Calculated properties

α-cristobalite SiO2(101) with 4.9 single silanols per nm², C atom (in C13H17Hf; bonded to H, 2 C and Hf; one of 8 alike) of the adsorbed product of the step O-H* + Hf(MeCp)2Me(OMe) → O-Hf(MeCp)2Me* + MeOH, coverage 0.61 per nm² / r²SCAN+rVV10 (remark: the product may have lower forms) / bond length d(C-H) 1.08 Å / length of the C–C bond 1.42 Å / bond length d(C-Hf) 2.49 Å / height above the topmost non-hydrogen atom of the adsorbate-free surface 3.4 Å